Simulation summary

Formula & System & Method & Remark & Result \\
\hline
reaction N2H4* + O* → NH2NH* + OH* on Ru(0001) precovered with 11.8 O per nm² & 1.02 nm² cell & rev-vdW-DF2 & the barrier may be too low, as DFT didn't follow the whole path & N-H bond length in the transition state (breaking bond) 1.35 Å; transition-state H–O distance for the bond being formed 1.15 Å; imaginary frequency of the transition state (magnitude, rigid slab) 821 1/cm; Bader charge on the adsorbate in the transition state (net) -0.39 e; zero-point vibrational energy correction to the forward reaction barrier -0.16 eV \\
Ta(CH3O)(NH3)* → Ta(CH3OH)(NH2)* on the N-terminated ε-TaN(10-11) surface & - & rev-vdW-DF2 & - & N-H bond length in the transition state (breaking bond) 1.41 Å; transition-state O–H distance for the bond being formed 1.17 Å; imaginary frequency of the transition state (magnitude, rigid slab) 991 1/cm; Bader charge on the adsorbate in the transition state (net) 0.78 e; zero-point vibrational energy correction to the forward reaction barrier -0.13 eV \\